DFT results

WMo2AlN4 (space group Cm) | DFT (r2SCAN) (remark: doubtful: it includes the strain energy of another functional's geometry) | formation enthalpy -0.5 eV per atom
(001) CdO surface (space group Fm-3m), d_slab = 14.1 Å | DFT-PBEsol | surface energy γ 0.7 J m⁻² [expt.: CdO (Fm-3m): mean surface energy = 0.5 J/m² (rough surface enthalpy from heat of dissolution of powder, heat of solution calorimetry)]
PtNi3Si4 (space group R3), germanium dopant on a silicon site (Ge(Si)) (next to 6 Ni, 1 Pt and 6 Si), Ge doping level: 25% | DFT-PBE | density of states within about 0.4 eV of the Fermi energy 0.389 states/eV per atom
(10-10) CdZnS2 surface (space group P6_3mc), d_slab = 6.9 Å | PW91 | ionisation energy 5.9 eV
NbMoSSe3 (space group P3m1), Ta substituting for Nb (next to 3 S and 3 Se), 25% Ta | r²SCAN+D3(BJ) | density of states within about 0.4 eV of the Fermi energy 0.352 states/eV per atom
FeCoPtNi (space group Pmmm) | EAM (force field) | bulk modulus B 185 GPa
(100) theta-Al2O3 surface (space group C2/m), d_slab = 22.9 Å | AM05 (remark: doubtful) | electron affinity (EA) 3.5 eV [expt.: Al2O3 (phase not stated): electron affinity = 1.92 eV]
Ga3Al3PSb5 (space group P3m1), neutral gallium vacancy (V(Ga)) (site 2 of 3), periodic cell with 36 atoms | hybrid DFT (HSE06) (remark: doubtful: the step to a band edge, which was taken from another method's bands, may not hold here) | calculated occupied-unoccupied gap 0.000 eV
SnPb2CGe2 (space group P3m1) | DFT-PBE | unit cell dimension a 4.241 angstrom | unit-cell edge length c 10.61 angstrom
(11-20) NaYbS2 surface (space group R-3m), d_slab = 5.8 Å | hybrid DFT (HSE06) (remark: 4f levels left out) | calculated minimum vertical band gap 2.808 eV
(11-20) Ga3AlN4 surface (space group P3m1), d_slab = 8.0 Å | DFT-PBEsol | ionisation energy 5.8 eV
CdZnTi2O6 (space group R3), Ga substituting for Zn, 1 in 4 | DFT-PBEsol (remark: doubtful) | M_tot per cell 0.996 Bohr magnetons
HfGeO4 (space group Cmmm), Al substituting for Ge, 1 in 4 | DFT-PBE | calculated largest Eg near the Fermi energy 2.000 eV | calculated occupied-unoccupied gap 0.000 eV
rock salt BaS (space group Fm-3m), neutral copper interstitial (Cu(i)), periodic cell with 32 atoms | DFT-PBEsol | displacement d_max of the most displaced host atom 0.306 angstrom
α-cristobalite SiO2 (space group P41212), (001) surface, 8.8 Å film | WC (remark: doubtful: it includes the strain energy of another functional's geometry) | surface energy γ 2.0 J m⁻² [expt.: SiO2 (phase not stated): mean surface energy = 0.287 J/m² (surface free energy in vacuo)]
monoclinic InNbO4 | SevenNet-l3i5+D3(BJ) (machine-learned potential) | formation enthalpy -2.2 eV per atom